Calculations on the Sc(Hf)-Sc(Hf) complex in ordered Hf0.5Zr0.5O2 (space group Pc, #7) (polar orthorhombic phase, Hf and Zr in alternate (001) planes, charge 0, atom: Sc with 7 O at 2.02 to 2.26 Å, part of the defect) with HSE06 ΔSCF on r2SCAN geometries (remark: such values missed their lab check, which had only other elements) yield a ΔEB(Sc 2p) relative to Sc_Hf (q = -1) of -0.01 eV.